{"compound": "ordered Mg0.5Zn0.5O", "space_group": "P-6m2", "system": "[1-100] axis strained uniaxially by +1.6%", "method": "DFT-LDA", "energy relative to the unstrained cell [meV/atom]": 0.774, "uniaxial stress, positive in tension [GPa]": 1.469}